crystal, symmetry, case, theory, HSE06 tantalum donor ionization energy [eV], HSE06 depth of the defect's deepest level from the nearer band edge [eV]
Cu2BeHfTe4, P-42m, point defect Ta_Hf, the study of a defect in HSE06 (with r²SCAN's lattice and size correction), 0.64, 0.64